Crystal & Symmetry & Case & Theory & Result \\
\hline
ScGaO3 & No. 12 & [100] axis strained uniaxially by -1% & DFT-PBEsol & elastic strain energy 0.618 meV/atom; uniaxial stress (tension positive) -1.514 GPa \\
ordered Sn0.2Si0.3Ge0.5 & No. 119 & +1.5% isotropic strain within the (100) plane & WC & elastic strain energy 4.587 meV/atom; average in-plane stress (tensile positive) 1.910 GPa \\
InGaPSb & No. 156 & +0.5% isotropic strain within the (0001) plane & DFT-PBE & elastic strain energy 0.367 meV/atom; average in-plane stress (tensile positive) 0.665 GPa \\
Al2PCl2Br & No. 10 & strained +3% in shear between [001] and [010] & DFT (LDA) & elastic strain energy 0.847 meV/atom; τ 0.366 GPa \\
Ni3Cu3Sn2 & Pm & +1.5% shear strain between [010] and [001] & PET-OMAD-S (machine-learned potential) & elastic strain energy 0.515 meV/atom; τ 0.839 GPa \\
PtPdSe4 & No. 14 & [001] axis strained uniaxially by -2% & rev-vdW-DF2 & elastic strain energy 4.744 meV/atom; uniaxial stress (tension positive) -3.387 GPa \\
ordered W0.375Mo0.625N & No. 8 & +2% isotropic strain within the (001) plane & PET-OMat-S (machine-learned potential) & elastic strain energy 11.93 meV/atom; average in-plane stress (tensile positive) 9.345 GPa \\
La3Al3N2O6 & No. 8 & [010] axis strained uniaxially by +3% & MACE-MPA-0 (machine-learned potential) & elastic strain energy 6.429 meV/atom; uniaxial stress (tension positive) 4.473 GPa \\
PtSSe & - & sheet, under an in-plane biaxial strain of +3% & DFT (LDA) & elastic strain energy 20.70 meV/atom; mean normal membrane stress (tension positive) 2.920 N/m \\
SnSi4C5 & P3m1 & -2% uniaxial strain along [0001] & MACE-MPA-0 (machine-learned potential) & elastic strain energy 6.439 meV/atom; uniaxial stress (tension positive) -9.045 GPa \\
MgZn4S5 & R3m & -2.4% uniaxial strain along [11-20] & DFT-r2SCAN & elastic strain energy 3.417 meV/atom; uniaxial stress (tension positive) -2.227 GPa \\
In3GaP3As & No. 160 & ε_biax = +2% in the (0001) plane, all other strains zero & DFT-PBE & elastic strain energy 8.655 meV/atom; average in-plane stress (tensile positive) 2.557 GPa \\
ordered In0.5Ga0.5N & No. 156 & [1-100] axis strained uniaxially by -0.75% & DFT-PBEsol & elastic strain energy 0.468 meV/atom; uniaxial stress (tension positive) -1.456 GPa \\
Sn3GeSi2N8 & No. 6 & +2% isotropic strain within the (001) plane & PET-MAD-S 1.6 (machine-learned potential) & elastic strain energy 8.340 meV/atom; average in-plane stress (tensile positive) 4.843 GPa \\
ordered Zr0.5Ti0.5O2 & No. 65 & +0.5% isotropic strain within the (001) plane & PET-OMAD-S+D3(BJ) (machine-learned potential) & elastic strain energy 0.609 meV/atom; average in-plane stress (tensile positive) 1.726 GPa \\
W2Se3Te & P3m1 & -1% biaxial strain in the (0001) plane & PET-OMat-S+D3(BJ) (machine-learned potential) & elastic strain energy 2.769 meV/atom; average in-plane stress (tensile positive) -2.144 GPa \\